DFT results

The (3 3 -2) facet of molybdenum disilicide (unreconstructed (110)-vicinal surface, C11b structure, 2nd lowest-energy PBEsol step termination at mid-range chemical potentials, 5-fold coordinated Si as least coordinated atom, stoichiometric) was studied in RPBE on rescaled PBEsol geometries (remark: not checked against measurements), where its vacuum work function equals 4.2 eV. two layers of pseudomorphic W on Ru(0001) was studied in GGA-PBEsol (remark: the added element's arrangement is assumed), where its vacuum work function equals 5.4 eV.